First-principles data

| crystal | symmetry | case | functional | remark | result |
|---|---|---|---|---|---|
| hexagonal La2O3 | P-3m1 | +1% uniaxial strain along [11-20] | PBEsol | doubtful | electron effective mass 1.27 mₑ |
| Pt9AuSn2 | P4/mmm | +2% biaxial strain in the (001) plane | PBEsol | doubtful | energy difference ΔE with respect to the unstrained lattice 6.679 meV per atom |
| TiZrSnS6 | R-3 | R-3 order with 100% unlike pairs | r²SCAN+rVV10 | - | calculated VBM–CBM gap 0.57 eV |
| Zr8OsRu | P-1 | -1.6% uniaxial strain along [001] | HISS | - | calculated VBM–CBM gap 0.00 eV |
| NpAsTe | P4/nmm | - | PBEsol | - | cell volume per atom 23.8 Å³/atom |
| Sr6LiMgIn4 | C2/m | - | PET-OMAD-S (machine-learned potential) | - | cell volume per atom 32.8 Å³/atom |
| Hf5TiRh8In2 | P2/m | - | PBEsol | - | DOS within ~0.4 eV of E_F 0.732 states/eV per atom |
| GeF4 | C2/c | - | r²SCAN+D3(BJ) | - | electron effective mass 0.71 mₑ |
| SrSbAsO6 | P312 | - | r²SCAN | - | E_f -2.05 eV per atom |
| ordered BBr1.5I1.5 | Pm | - | vdW-DF3-opt1 | - | cell volume per atom 33.2 Å³/atom |
| C4H6I2N2Zn | Cmcm | at 4 GPa | HSE06+D3(BJ) | - | calculated VBM–CBM gap 4.54 eV |
| Mg2AgGaTe3Se | P1 | - | CAM-B3LYP | doubtful: it includes the strain energy of another functional's geometry | relative energy taking the Cm atomic ordering with 67% unlike-species pairs as zero 11.55 meV per atom |
| Ti3Nb | Pmmn | +2.25% shear strain between [100] and [010] | PBEsol | - | DOS within ~0.2 eV of E_F 1.295 states/eV per atom; energy difference ΔE with respect to the unstrained lattice 0.724 meV per atom; shear stress τ 0.611 GPa |
| Fe3Co6Ni2Pd4 | P1 | - | EAM (force field) | without LO-TO splitting | ω_max(Γ) 270 cm⁻¹ |
| Hg3PI3 | Pm | - | PET-OMAD-S (machine-learned potential) | without LO-TO splitting | ω_max(Γ) 337 cm⁻¹ |
| Ni2AgCu6Sn3 | Imm2 | at 20 GPa | mBEEF | - | DOS within ~0.4 eV of E_F 0.336 states/eV per atom |
| SiCl4 | I-43m | at 1 GPa | HSE06+D3 | - | electron effective mass 0.63 mₑ |
| Al7P4Sb3 | R3 | - | HSE06 | - | calculated VBM–CBM gap 1.87 eV |
| Hf6Co4Cu5Au | Amm2 | at 16 GPa | WC | - | DOS within ~0.4 eV of E_F 0.695 states/eV per atom |
| Co2NiIr2Al5 | P-1 | P-1 order | SOGGA11 | - | DOS within ~0.4 eV of E_F 0.438 states/eV per atom |
| SmAg2Ge2 | I4/mmm | -1% biaxial strain in the (001) plane | r²SCAN | - | DOS within ~0.2 eV of E_F 0.889 states/eV per atom; spin polarization near the Fermi level 70.24 %; highest spin magnetic moment among all atomic sites 5.327 μB; energy difference ΔE with respect to the unstrained lattice 0.252 meV per atom; average in-plane stress (σ_xx + σ_yy)/2 (tensile > 0) -1.162 GPa |
| HfPtS4 | P1 | - | rev-vdW-DF2 | doubtful | electron effective mass 0.78 mₑ |
| Mg12Zn2In3Ga | P-6 | +3% biaxial strain in the (10-10) plane | r²SCAN | - | c lattice constant 6.944 angstrom; density ρ 3.554 g/cm^3; average nearest-neighbor distance ⟨d_NN⟩ 2.872 angstrom; shortest In–X distance (X in the first shell) 2.907 angstrom; distance from indium to the furthest atom in its first coordination sphere 3.472 angstrom; perpendicular strain ε_⊥ along the (10-10) normal -2.204 % |
| ZrNb2MoS8 | Imm2 | - | r²SCAN+D3(BJ) | - | E_f -1.24 eV per atom |
| Sn4PbCdSe6 | C2/m | - | r²SCAN | - | density ρ 6.463 g/cm^3; average nearest-neighbor distance ⟨d_NN⟩ 2.900 angstrom; lattice parameter a 7.381 angstrom; b-axis lattice constant 12.64 angstrom; c lattice constant 7.394 angstrom; β (conventional cell) 109.2 degrees |
| Mn5Co | Pmmm | - | r²SCAN | doubtful: it includes the strain energy of another functional's geometry | E_f 0.50 eV per atom |
| Y2RuZnC | P4/mmm | -1% biaxial strain in the (100) plane | PBEsol+DMFT | - | largest long-lived d-shell local moment in the paramagnetic state 0.062 μB; largest instantaneous d-shell magnetic moment 1.515 μB; quasiparticle mass renormalization 1.042 |
| Ti5Sn3 | P63/mcm | - | PBEsol | - | DOS within ~0.4 eV of E_F 0.927 states/eV per atom |
| MoCuCo | P21/m | - | PBEsol | - | wavenumber of the lowest-lying optical phonon at the Brillouin zone centre (negative if imaginary) 139.4 cm⁻¹ |
| Mg3ZnN2O | P4/mmm | - | CHGNet 0.3.0 (machine-learned potential) | - | wavenumber of the lowest-lying optical phonon at the Brillouin zone centre (negative if imaginary) 106.5 cm⁻¹ |
| tetragonal scheelite LuNbO4 | - | +2.4% biaxial strain in the (001) plane | SevenNet-l3i5 (machine-learned potential) | - | cell volume per atom 12.5 Å³/atom |
| Pb3SeO6 | R-3 | - | SevenNet-l3i5 (machine-learned potential) | - | c44 26.12 GPa; Poisson's ratio (Hill) 0.346; polycrystalline P-wave velocity 3.411 km s⁻¹; v_t (polycrystal) 1.655 km s⁻¹; Θ_D (elastic) 224.1 K |